Calculations on Zr2TiCrS8 [P-3m1] (on the lattice of Zr2TiTaS8) with HSE yield a computed energy band gap of 0.00 eV.
With r2SCAN+D3(BJ), we obtain for C18H8N4O2 [C2/m] (at 4 GPa) (remark: without LO-TO splitting) a highest Γ-point phonon frequency of 3236 1/cm.
Calculations on U4B3C5 [Pmm2] (+3.6% uniaxial strain along [100], other dimensions held) with HSE yield a computed energy band gap of 0.00 eV.
With DD-RSH-CAM, we obtain for B2CS [I-42d] a computed energy band gap of 2.33 eV.
With rev-vdW-DF2, we obtain for aluminum lead telluride (AlPbTe3) [P-31m] a mean atomic volume of 31.8 Å³ per atom.
With PET-MAD-S 1.6 (machine-learned potential), we obtain for thallium vanadium fluoride (TlVF8) [Amm2] a bulk modulus B0 of 49 GPa.
Calculations on CsCl-type PdMn (-1.2% (001) biaxial strain) with PBEsol+SOC (remark: not the ground state) yield a total magnetic moment per atom of 2.20 Bohr magnetons per atom.
With GGA-PBEsol, we obtain for hafnium vanadium carbide (HfV2C2) [P3m1] (in the HfTi2C2 lattice) a computed energy band gap of 0.00 eV.
With r²SCAN, we obtain for CoHfF6 [R-3] (remark: doubtful: the cell isn't fully relaxed) an E_form of -3.36 eV atom⁻¹.
Calculations on zinc aluminum selenide (Zn3Al2Se6) [R3] with AM05 (remark: doubtful: it includes the strain energy of another functional's geometry) yield an E_form of -0.68 eV atom⁻¹.
With PET-MAD-S 1.6+D3(BJ) (machine-learned potential), we obtain for Au2AgK2FrSb2 [C2/m] an E_form of -0.49 eV atom⁻¹.
Calculations on L10 FeNi2Ga [I4/mmm] with GGA-PBEsol yield a frequency of the lowest Γ-point optical mode (negative values denote imaginary frequencies) of 193.4 1/cm.